fluorite-type silica was studied in PBE, where its ε(0) equals 43.4. Experiment gives SiO2 (phase not stated) a static permittivity of 3.9.

Within r²SCAN+rVV10, LiPbN (lithium lead nitride) [P4$_{2}$/mmc] (at a pressure of 1.5 GPa) is found to have a density of states N(E) averaged over approximately E$_{F}$ ± 0.2 eV of 0.219 states/eV per atom.

NaCuAs (sodium copper arsenide) [P6$_{3}$/mmc] was studied in PET-MAD-S 1.6 (machine-learned potential), where its lowest q = 0 optical phonon frequency ν$_{opt}$ (minus sign if imaginary) equals 44.86 cm^-1.

Hg5S3Se2 [R3m] was studied in Stillinger-Weber (force field), where its bulk modulus equals 61 GPa.